At the HSE06 level, CaMn2As2 (P-3m1) (+1% biaxial strain in the (0001) plane) (remark: not the ground state; without LO-TO splitting) shows an ω_max(Γ) of 215 1/cm.
At the PBEsol level, LiMgP (R-3m, rhombohedral) shows a lowest optical-branch frequency at the BZ center (negative for an imaginary mode) of 140.9 1/cm, an orientationally averaged electronic relative permittivity εr,∞ of 6.887 and a long-wavelength index of refraction (isotropic average) of 2.624.
At the PET-OMAD-S (machine-learned potential) level, ScZrW4 (F-43m) shows a K0 of 199 GPa.
At the HSE06 level, AlHf2Ti (P4/mmm, tetragonal) shows a near-Fermi-level density of states (DOS, window half-width ≈ 0.2 eV) of 0.766 states/eV per atom and an avg. Fermi velocity vF of 4.074 10⁵ m/s.